Computed values

DFT (r2SCAN) predicts that an H atom (of a hydroxyl; nearest O at 1.008 and 1.65 Å; its O has Zn at 1.90 Å (which has 4 O), Zn at 2.06 Å (4 O), In at 2.32 Å (6 O)) at interstitial H (charge +1; as a hydroxyl; nearest metals Zn at 2.4 Å, Zn at 2.6 Å, Zn at 2.8 Å, Ga at 2.9 Å and In at 3.0 Å) in In-Ga-Zn oxide (amorphous, 1:1:2 metal atomic ratio) (remark: such values missed their lab check, which had only other elements; a learned potential made the glass; includes a lasting rearrangement of the glass) has a quadrupole coupling C_Q of ²H of 0.177 MHz and a field-gradient asymmetry η of 0.02.
HSE06 on r2SCAN geometries gives an H atom (neighbours Ga at 1.55 Å (which has 4 O), Zn at 2.11 Å (4 O); nearest O at 2.31 and 2.49 Å) at interstitial H (charge -1; as H on metal; nearest metals Ga at 1.5 Å, Zn at 2.1 Å, Ga at 2.7 Å, Zn at 2.9 Å and Ga at 3.1 Å) in gallium zinc oxide (amorphous, 1 Ga per 1 Zn) (remark: such values missed their lab check, which had only other elements; a learned potential made the glass; usually not the lowest form at this charge) a quadrupole coupling C_Q of ²H of 0.086 MHz and a field-gradient asymmetry η of 0.05.
HSE06 on r2SCAN geometries predicts that an H atom (neighbours Zn at 1.56 Å (which has 3 O), In at 2.03 Å (5 O); nearest O at 2.35 and 2.60 Å) at interstitial H (charge -1; as H on metal; nearest metals Zn at 1.6 Å, In at 2.0 Å, Zn at 2.4 Å, Zn at 2.6 Å and Zn at 3.2 Å) in amorphous In-Ga-Zn oxide (In:Ga:Zn = 5:1:6) (remark: such values missed their lab check, which had only other elements; a learned potential made the glass; usually not the lowest form at this charge; includes a lasting rearrangement of the glass) has a quadrupole coupling C_Q of ²H of 0.062 MHz and a field-gradient asymmetry η of 0.47.
LAK on r2SCAN geometries predicts that an H atom (of a hydroxyl; nearest O at 0.970 and 2.37 Å; its O has Ga at 1.91 Å (which has 4 O), Ga at 1.94 Å (5 O)) at interstitial H (charge +1; as a hydroxyl; nearest metals Ga at 2.4 Å, Ga at 2.5 Å, Ga at 2.9 Å, Ga at 3.0 Å and Ga at 3.0 Å) in amorphous Ga-Zn oxide (Ga:Zn = 5:1) (remark: such values missed their lab check, which had only other elements; a learned potential made the glass) has a quadrupole coupling C_Q of ²H of 0.281 MHz and a field-gradient asymmetry η of 0.09.
LAK on r2SCAN geometries predicts that an H atom (neighbours Ga at 1.70 Å (which has 4 O), In at 2.00 Å (5 O); nearest O at 2.35 and 2.40 Å) at an O vacancy with one H 2.7 Å away (charge -1; as H on metal; the missing O was bonded to 1 In and 2 Ga; the metals nearest to the vacant site are Ga at 0.8 Å, In at 2.3 Å, Ga at 2.8 Å, Ga at 3.2 Å and Ga at 3.5 Å) in indium gallium oxide (amorphous, 1 In per 2 Ga) (remark: such values missed their lab check, which had only other elements; a learned potential made the glass; metals trap two of the electrons, and in HSE06 such forms are almost never as stable as charge +1) has a quadrupole coupling C_Q of ²H of 0.042 MHz and a field-gradient asymmetry η of 0.52.
DFT (r2SCAN) gives an H atom (neighbours Zn at 1.57 Å (which has 3 O), Ga at 1.94 Å (3 O); nearest O at 2.48 and 2.77 Å) at an O vacancy holding one H (charge -1; as H on metal; the missing O was bonded to 2 Ga and 1 Zn; nearest metals Ga at 1.5 Å, Ga at 1.6 Å, Zn at 2.0 Å, Ga at 3.5 Å and Zn at 3.5 Å) in In-Ga-Zn oxide (amorphous, 1:3:2 metal atomic ratio) (remark: such values missed their lab check, which had only other elements; a learned potential made the glass; metals trap two of the electrons, and in HSE06 such forms are almost never as stable as charge +1) a quadrupole coupling C_Q of ²H of 0.067 MHz and a field-gradient asymmetry η of 0.26.
DFT (r2SCAN) predicts that an H atom (of a hydroxyl; nearest O at 0.992 and 1.64 Å; its O has Ga at 1.92 Å (which has 4 O), Zn at 2.04 Å (4 O), Zn at 2.43 Å (5 O)) at interstitial H (charge -1; as a hydroxyl; nearest metals Zn at 2.3 Å, Ga at 2.4 Å, Ga at 2.5 Å, Ga at 2.7 Å and Ga at 2.8 Å) in amorphous Ga-Zn oxide (Ga:Zn = 2:1) (remark: such values missed their lab check, which had only other elements; a learned potential made the glass; metals trap two of the electrons; includes a lasting rearrangement of the glass) has a quadrupole coupling C_Q of ²H of 0.207 MHz and a field-gradient asymmetry η of 0.13.
DFT (r2SCAN) predicts that an H atom (of a hydroxyl; nearest O at 0.970 and 2.47 Å; its O has In at 2.12 Å (which has 6 O), In at 2.17 Å (5 O)) at interstitial H (charge -1; as a hydroxyl; nearest metals In at 2.6 Å, In at 2.6 Å, Zn at 2.8 Å, In at 2.9 Å and Zn at 3.1 Å) in amorphous In-Ga-Zn oxide (In:Ga:Zn = 2:1:2) (remark: such values missed their lab check, which had only other elements; a learned potential made the glass; it may ionize in a larger cell; metals trap two of the electrons, and in HSE06 such forms are almost never as stable as charge +1) has a quadrupole coupling C_Q of ²H of 0.289 MHz and a field-gradient asymmetry η of 0.05.
HSE06 on r2SCAN geometries gives an H atom (neighbours Ga at 1.54 Å (which has 3 O); nearest O at 2.46 and 2.55 Å) at an O vacancy holding one H (charge +1; as H on metal; the missing O was bonded to 3 Ga; nearest metals Ga at 1.8 Å, Ga at 2.1 Å, Ga at 2.4 Å, Ga at 3.2 Å and Ga at 3.5 Å) in non-crystalline Ga2O3 (remark: such values missed their lab check, which had only other elements; a learned potential made the glass) a quadrupole coupling C_Q of ²H of 0.081 MHz and a field-gradient asymmetry η of 0.03.
HSE06 on r2SCAN geometries predicts that an H atom (of a hydroxyl; nearest O at 0.971 and 2.45 Å; its O has In at 2.24 Å (which has 6 O), In at 2.37 Å (6 O), In at 2.46 Å (6 O)) at interstitial H (charge +1; as a hydroxyl; nearest metals In at 2.7 Å, Zn at 2.7 Å, In at 2.8 Å, In at 2.9 Å and In at 3.2 Å) in indium zinc oxide (amorphous, 5 In per 1 Zn) (remark: such values missed their lab check, which had only other elements; a learned potential made the glass; includes a lasting rearrangement of the glass) has a quadrupole coupling C_Q of ²H of 0.292 MHz and a field-gradient asymmetry η of 0.02.
LAK on r2SCAN geometries predicts that an H atom (neighbours Zn at 1.63 Å (which has 3 O), Zn at 1.66 Å (4 O); nearest O at 2.44 and 2.51 Å) at interstitial H (charge -1; as H on metal; nearest metals Zn at 1.6 Å, Zn at 1.7 Å, Zn at 2.8 Å, Zn at 2.8 Å and Ga at 3.0 Å) in In-Ga-Zn oxide (amorphous, 2:1:3 metal atomic ratio) (remark: such values missed their lab check, which had only other elements; a learned potential made the glass; usually not the lowest form at this charge) has a quadrupole coupling C_Q of ²H of 0.064 MHz and a field-gradient asymmetry η of 0.49.
DFT (r2SCAN) gives an H atom (of a hydroxyl; nearest O at 0.978 and 2.15 Å; its O has In at 2.15 Å (which has 6 O), In at 2.16 Å (5 O)) at interstitial H (charge -1; as a hydroxyl; nearest metals In at 2.6 Å, In at 2.7 Å, In at 2.8 Å, Zn at 3.2 Å and In at 3.2 Å) in amorphous In-Ga-Zn oxide (In:Ga:Zn = 4:1:1) (remark: such values missed their lab check, which had only other elements; a learned potential made the glass; it may ionize in a larger cell; metals trap two of the electrons, and in HSE06 such forms are almost never as stable as charge +1) a quadrupole coupling C_Q of ²H of 0.260 MHz and a field-gradient asymmetry η of 0.04.